First-principles data

With AM05, we obtain for Rb₃TcH₆ (Fm3̄m) (remark: without LO-TO splitting) an ω_max(Γ) of 1778 cm⁻¹.
With PBEsol, we obtain for Sn₂TiO₄ (P4₂/mbc) (-3% uniaxial strain along [110]) a conduction-band effective mass of 1.36 m_e.